Q: What does r2SCAN+rVV10 give for a Zr atom (in Cl3Zr; bonded to 3 Cl, and to Si of the surface) of the adsorbed product of the step Si-H* + ZrCl4 → Si-ZrCl3* + HCl on H/Si0.5Ge0.5(100)-(2×1) with two H per dimer, one on each atom (at a coverage of 0.82/nm²) (remark: one random arrangement of the alloy; the product may have lower forms)?
A: The shortest bond length Zr-Cl is 2.32 Å, the longest bond length Zr-Cl is 2.33 Å, the bond length Zr-Si (to the surface) is 2.67 Å and the height above the adsorbate-free surface's top heavy atom is 2.5 Å.